Calculated properties

According to r2SCAN+rVV10, BaFeSi [P4/nmm] (no spin) has an atomic volume of 27 Å³/atom. According to r2SCAN+U, Li2Co2(SO4)3 [C2] has an atomic volume of 13 Å³/atom. At the hybrid DFT (HSE06) level, LiMg4GaO6 [P3112] shows an atomic volume of 9 Å³/atom. According to DFT (r2SCAN), LiNiS2 [I-42d] has an atomic volume of 19 Å³/atom.